First-principles data

DFT-LDA predicts that Co2 Fe3 Ni1 [P4/mmm, no. 123] has a total magnetic moment per atom of 2.02 Bohr magnetons per atom.
GGA-PBEsol gives Ga1 Mn2 N1 Ni1 [P4/mmm, no. 123] ([001], [100] shear strain component = +1.8%) a total magnetic moment per atom of 0.66 Bohr magnetons per atom.
HSE gives Fe1 Pb2 Se2 Te1 [P3m1, no. 156] a total magnetic moment per atom of 0.66 Bohr magnetons per atom.
r²SCAN predicts that Ca2 Na2 O10 V3 [I4/mmm, no. 139] has a total magnetic moment per atom of 0.03 Bohr magnetons per atom.
GGA-PBE predicts that rock-salt CrN [Fm-3m] (remark: not the ground state) has a total magnetic moment per atom of 1.25 Bohr magnetons per atom.
PBE+rVV10L predicts that Fe1 Mn1 O3 [R-3, no. 148] has a total magnetic moment per atom of 0.20 Bohr magnetons per atom.
PBE+U predicts that Cs1 Mn1 O4 P1 [Pnma, no. 62] has a total magnetic moment per atom of 0.00 Bohr magnetons per atom.
r²SCAN gives Fe2 O5 Sr3 [Immm, no. 71] a total magnetic moment per atom of 0.00 Bohr magnetons per atom.